DFT results

Formula & Space group & Theory & Result \\
\hline
La3ZnAl & Cmcm & DFT (r2SCAN) & saturation magnetization 0.092 T; spin polarization of the density of states at the Fermi level 35 % \\
HfTi₂Pd₉ & P4/mmm & DFT (r2SCAN) & saturation magnetization 0.012 T; spin polarization of the density of states at the Fermi level 47 % \\
Mn₂P & Pnma & DFT (r2SCAN) & saturation magnetization 1.65 T; spin polarization of the density of states at the Fermi level -45 % \\
K₃PaF₇ & Cm & DFT (r2SCAN) & saturation magnetization 0.055 T \\